Calculated properties

tetragonal CeNiSb2 [P4/nmm], (100) surface, 13.0 Å thin film by r2SCAN => average DOS within approximately ±0.2 eV of the Fermi level 1.334 states/eV per atom
MgTi2Ir2, (101)-oriented slab, approximately 11 Å thick, indexed in the ordered unit cell, with Rh on the outermost Ir sites by optPBE-vdW => average DOS within approximately ±0.2 eV of the Fermi level 0.775 states/eV per atom
orthorhombic PtPd8Sn2 [Immm], (001) surface, 5.9 Å thin film by PBEsol (remark: doubtful) => average DOS within approximately ±0.2 eV of the Fermi level 0.860 states/eV per atom
WPt5 [Cmmm] by r2SCAN => average DOS within approximately ±0.2 eV of the Fermi level 0.853 states/eV per atom
tetragonal La5PtZn4 [P4/mmm], (110) surface, 5.2 Å thin film by r2SCAN => average DOS within approximately ±0.2 eV of the Fermi level 1.183 states/eV per atom
tetragonal Co2WSi2 [I4/mmm], (100) surface, 5.3 Å thin film by r2SCAN => average DOS within approximately ±0.2 eV of the Fermi level 0.780 states/eV per atom
rhombohedral Sb3Te2 [R-3m], (11-20) surface, 10.5 Å thin film by r2SCAN+SOC => average DOS within approximately ±0.2 eV of the Fermi level 0.421 states/eV per atom
NbV5 [P-3m1] by PBEsol => average DOS within approximately ±0.2 eV of the Fermi level 1.607 states/eV per atom, polycrystalline shear modulus in the Voigt-Reuss-Hill approximation 40.85 GPa, VRH Young's modulus 114.4 GPa, elastic stiffness c11 242.9 GPa, elastic stiffness c12 160.5 GPa, elastic stiffness c13 172.5 GPa